rev-vdW-DF2 run on CH3CH(CH3)OH* → CH3CH(CH2)OH* + H* on Ru(0001) precovered with 5.9 Cl/nm², cell cross-section 1.02 nm^2 (remark: this method missed its lab check on clean surfaces' barriers; any barrier to entering the layer is left out) finished: ETS − E(gas-phase reactant) = -0.24 eV
RPBE//rev-vdW-DF2 run on O2* dissociation to 2 O* on Cp/Ir(211) at 1.6 Cp/nm², cell cross-section 1.82 nm^2 (remark: any barrier to entering the layer is left out) finished: ETS − E(gas-phase reactant) = -2.00 eV
RPBE//rev-vdW-DF2 run on the reaction NbCl5* → NbCl4* + Cl* on Si-terminated NbSi2(10-12) precovered with 9.8 H per nm², 1.53 nm² cell (remark: the surface itself rearranges; the layer rearranges into a higher form than its reference, and a lower one may exist) finished: ETS − E(gas-phase reactant) = 0.78 eV, TS energy shift, covered minus clean surface, gas-referenced = 1.31 eV
RPBE//rev-vdW-DF2 run on H abstraction from CH3CH2OH* to give CH3CHOH* and H* on Mo(110) bearing 1.7 PhEt per nm², 1.75 nm² cell, PhEt: ethylbenzene (remark: the search may have missed a lower arrangement of the layer; any barrier to entering the layer is left out) finished: ETS − E(gas-phase reactant) = 1.26 eV
RPBE//rev-vdW-DF2 run on the reaction NH3* → NH2* + H* on Rh(211) precovered with 1.7 (EtCp) per nm², 1.78 nm² cell (remark: any barrier to entering the layer is left out) finished: ETS − E(gas-phase reactant) = 0.69 eV
RPBE//rev-vdW-DF2 run on the reaction SiHCl3* → SiHCl2* + Cl* on Si-terminated PtSi(011) (axes b < a < c) precovered with 5.1 F per nm², 1.58 nm² cell finished: ETS − E(gas-phase reactant) = 2.85 eV
RPBE//rev-vdW-DF2 run on reaction NiCp(NO)* → Ni(NO)* + (Cp)* on Ni/Si-terminated NiSi(111) precovered with 4.3 I per nm², cell cross-section 1.16 nm^2 (remark: the saddle has no imaginary mode on a rigid slab; the layer rearranges into a higher form than its reference, and a lower one may exist; DFT didn't follow the whole path; the saddle is mainly another motion than the bond's breaking; further bonds break past the saddle) finished: ETS − E(gas-phase reactant) = 1.98 eV, TS energy shift, covered minus clean surface, gas-referenced = 1.78 eV
rev-vdW-DF2 run on reaction Al(C2H5)3* → Al(C2H5)2* + C2H5* on Al-terminated γ-TiAl(110) precovered with 6.6 C2H5 per nm², cell cross-section 1.37 nm^2 (remark: this method missed its lab check on clean surfaces' barriers; the barrier may be too high, as the path starts above the reactants' lowest state; the saddle has no imaginary mode on a rigid slab; the surface itself rearranges; the layer rearranges into a higher form than its reference, and a lower one may exist; may include a further rebuilding of the surface) finished: ETS − E(gas-phase reactant) = 2.42 eV
optB88-vdW//rev-vdW-DF2 run on ScI3(ad) → ScI2(ad) + I(ad) on Al/Sc-terminated Al3Sc(111) precovered with 16.4 × 10¹⁴ Al atoms/cm², cell cross-section 1.16 nm^2 (remark: the same calculation in rev-vdW-DF2 missed its lab check on clean surfaces' barriers; the barrier may be too high, as the path starts above the reactants' lowest state; the saddle has no imaginary mode on a rigid slab; the surface itself rearranges; the saddle is mainly another motion than the bond's breaking) finished: ETS − E(gas-phase reactant) = -2.53 eV, TS energy shift, covered minus clean surface, gas-referenced = 0.41 eV
RPBE//rev-vdW-DF2 run on decomposition of surface-bound SiHBr3 to surface-bound SiHBr2 and bromine adatom on W(110) (remark: it probably has a faster way to split) finished: ETS − E(gas-phase reactant) = 0.47 eV
r²SCAN+rVV10//rev-vdW-DF2 run on SiH2I2* → SiH2I* + I* on Cl-precovered, Si-terminated tetragonal MoSi2(112) (8.1 Cl/nm²), cell cross-section 1.24 nm^2 (remark: the same calculation in rev-vdW-DF2 missed its lab check on clean surfaces' barriers; the layer has a lower arrangement that the search missed; the surface itself rearranges; the layer rearranges into a higher form than its reference, and a lower one may exist; may include a further rebuilding of the surface; the barrier may be too low, as DFT didn't follow the whole path) finished: ETS − E(gas-phase reactant) = 1.95 eV
optB88-vdW//rev-vdW-DF2 run on decomposition of adsorbed MoOCl4 to adsorbed MoCl4 and adsorbed O on silicon-terminated Mo3Si(110) with 8.9 preadsorbed silicon atoms per square nanometer, cell cross-section 1.35 nm^2 (remark: the same calculation in rev-vdW-DF2 missed its lab check on clean surfaces' barriers; the surface itself rearranges; only an estimate, as no saddle converged) finished: ETS − E(gas-phase reactant) = -0.89 eV
r²SCAN+rVV10//rev-vdW-DF2 run on elementary step CoH(PF3)4* → CoH(PF3)3* + PF3* over the Co/Si termination of CoSi(100) after deposition of 20.5 Co atoms per nm², cell cross-section 1.56 nm^2 (remark: the same calculation in rev-vdW-DF2 missed its lab check on clean surfaces' barriers; the energy of spin polarization is rev-vdW-DF2's; the path may rise further; only an estimate, as no saddle converged; the slab's lower magnetic state isn't used; further bonds break past the saddle) finished: ETS − E(gas-phase reactant) = -0.91 eV
rev-vdW-DF2 run on reaction Cu(hfac)(cod)* → Cu(cyclo[CH2CH2CHCHCH2CHCHCH])(hfac)* + H* on Al-terminated θ-CuAl2(001) precovered with 15.9 Al per nm², 1.83 nm² cell, cod: 1,5-cyclooctadiene, hfac: hexafluoroacetylacetonate (remark: this method missed its lab check on clean surfaces' barriers) finished: ETS − E(gas-phase reactant) = -1.33 eV, TS energy shift, covered minus clean surface, gas-referenced = 0.53 eV
optB88-vdW//rev-vdW-DF2 run on HCl* → Cl* + H* on Si-terminated NiSi2(111) with 5.2 Cl/nm² preadsorbed, cell cross-section 1.15 nm^2 (remark: the same calculation in rev-vdW-DF2 missed its lab check on clean surfaces' barriers; any barrier to entering the layer is left out) finished: ETS − E(gas-phase reactant) = 0.07 eV
r²SCAN+rVV10//rev-vdW-DF2 run on TaF5* → TaF4* + F* step on Al-terminated Al3Ta(110) at a CH3CH(CH2)CH3 precoverage of 3.6 nm⁻², cell cross-section 1.4 nm^2 (remark: the same calculation in rev-vdW-DF2 missed its lab check on clean surfaces' barriers; the layer rearranges into a higher form than its reference, and a lower one may exist; any barrier to entering the layer is left out) finished: ETS − E(gas-phase reactant) = -1.55 eV
RPBE//rev-vdW-DF2 run on dissociation of adsorbed N2 into 2 adsorbed N atoms on Pt(111) finished: ETS − E(gas-phase reactant) = 3.64 eV
r²SCAN+rVV10//rev-vdW-DF2 run on the reaction SiHCl3* → SiCl3* + H* on Ru/Si-terminated CsCl-type RuSi(110) precovered with 2.1 tmm per nm², 0.97 nm² cell, tmm: trimethylenemethane (remark: the same calculation in rev-vdW-DF2 missed its lab check on clean surfaces' barriers; a lower path may have been missed; any barrier to entering the layer is left out) finished: ETS − E(gas-phase reactant) = -0.44 eV
r²SCAN+rVV10//rev-vdW-DF2 run on SiH2Cl2(ads) → SiHCl2(ads) + H(ads) on TaSi2(10-12) (Si termination, F precoverage 15.7 nm⁻²), cell cross-section 1.53 nm^2 (remark: the same calculation in rev-vdW-DF2 missed its lab check on clean surfaces' barriers; the layer has a lower arrangement that the search missed; the surface itself rearranges; counts from the reactant's rearranged layer; the search may have missed a lower arrangement of the layer; may include a further rebuilding of the surface) finished: ETS − E(gas-phase reactant) = 1.42 eV
optB88-vdW//rev-vdW-DF2 run on reaction Ti(N(CH3)2)4* → Ti(CH3NCH2)(N(CH3)2)3* + H* on Si-terminated C54-TiSi2(111) precovered with 5.5 I per nm², cell cross-section 1.82 nm^2 (remark: the same calculation in rev-vdW-DF2 missed its lab check on clean surfaces' barriers; the barrier may be too high, as the path starts above the reactants' lowest state; any barrier to entering the layer is left out) finished: ETS − E(gas-phase reactant) = -0.21 eV
RPBE//rev-vdW-DF2 run on the reaction Si2H6* → SiH3SiH2* + H* on Si-terminated IrSi(011) (axes b < a < c) precovered with 5.1 F per nm², 1.57 nm² cell (remark: any barrier to entering the layer is left out) finished: ETS − E(gas-phase reactant) = 0.45 eV
rev-vdW-DF2 run on HCl dissociation (HCl* → Cl* + H*) on Al/Rh-terminated RhAl(110) carrying 8.9 preadsorbed O per square nanometre, cell cross-section 1.01 nm^2 (remark: this method missed its lab check on clean surfaces' barriers; the saddle has no imaginary mode on a rigid slab; the surface itself rearranges; may include a further rebuilding of the surface; any barrier to entering the layer is left out) finished: ETS − E(gas-phase reactant) = -0.34 eV
RPBE//rev-vdW-DF2 run on bond cleavage in SiHCl3* forming SiHCl2* + Cl* on Si-terminated tetragonal WSi2(112) after preadsorption of 8.0 Cl atoms nm⁻², cell cross-section 1.24 nm^2 (remark: the layer has a lower arrangement that the search missed; the surface itself rearranges; counts from the reactant's rearranged layer; the top may be too high, as its layer is in a higher form than the reactant's; may include a further rebuilding of the surface) finished: ETS − E(gas-phase reactant) = 5.07 eV, TS energy shift, covered minus clean surface, gas-referenced = 4.18 eV
r²SCAN+rVV10//rev-vdW-DF2 run on surface reaction SiH3Cl* → SiH2Cl* + H* over MnP-structured RhSi(011), Si-terminated, axes b < a < c, with a preadsorbed F density of 15.2 per nm², cell cross-section 1.58 nm^2 (remark: the same calculation in rev-vdW-DF2 missed its lab check on clean surfaces' barriers; the layer has a lower arrangement that the search missed; the surface itself rearranges; counts from the reactant's rearranged layer; the top may be too high, as its layer is in a higher form than the reactant's; may include a further rebuilding of the surface; the layer is metastable; a lower path, on which other bonds change too, may exist; only an estimate, as no saddle converged; a reactant or product has no intact minimum) finished: ETS − E(gas-phase reactant) = 1.37 eV
RPBE//rev-vdW-DF2 run on the reaction NiCl2* → NiCl* + Cl* on Al/Ni-terminated NiAl(110) precovered with 12.8 Al per nm², 0.94 nm² cell finished: ETS − E(gas-phase reactant) = -3.13 eV, TS energy shift, covered minus clean surface, gas-referenced = -1.50 eV
RPBE//rev-vdW-DF2 run on I atom transfer from adsorbed SiFI3 to the Si-terminated Mo5Si3(110) surface, leaving SiFI2* finished: ETS − E(gas-phase reactant) = 0.51 eV
RPBE//rev-vdW-DF2 run on Co(CO)3(NO)* → Co(CO)3* + NO* on I-precovered, Si-terminated CoSi2(111) (5.4 I/nm²), cell cross-section 1.12 nm^2 (remark: only an estimate, as no saddle converged) finished: ETS − E(gas-phase reactant) = 2.81 eV
RPBE//rev-vdW-DF2 run on AlI3* → AlI2* + I* step on Al-terminated Al3Ti(110) at a CH3CH(CH3)O precoverage of 3.6 nm⁻², cell cross-section 1.4 nm^2 (remark: the saddle has no imaginary mode on a rigid slab; the layer rearranges into a higher form than its reference, and a lower one may exist; any barrier to entering the layer is left out; the top lies below the separated reactants or products) finished: ETS − E(gas-phase reactant) = 1.66 eV